First-principles data

At the rev-vdW-DF2 level, adsorbed MoO2Br2 on Si-terminated Mo3Si(110) carrying 17.7 pre-adsorbed Mo per nm² (periodic surface cell of 1.35 square nanometres) (remark: it may split as it lands) shows a shortest Mo-Mo bond length at the adsorbate/surface interface of 2.68 Å, a d(Br_ads–Mo_surf), shortest of 2.53 Å, a d(O_ads–Mo_surf), shortest of 1.85 Å, a longest intra-adsorbate Mo-Br bond length of 2.75 Å and a longest intra-adsorbate Mo-O bond length of 2.13 Å. According to rev-vdW-DF2, MoH2(EtCp)2 adsorbed on Mo(110) precovered with 1.7 (EtCp) per nm² (1.75 nm² cell) (remark: an adsorbate's ring lies on the surface, and has nearly left its metal) has a shortest Mo-Mo bond length at the adsorbate/surface interface of 2.66 Å, a d(C_ads–Mo_surf), shortest of 2.14 Å, a d(H_ads–Mo_surf), shortest of 1.89 Å, a longest C-C bond length in the adsorbate of 1.54 Å, a longest intra-adsorbate Mo-C bond length of 2.37 Å and a longest intra-adsorbate Mo-H bond length of 1.86 Å.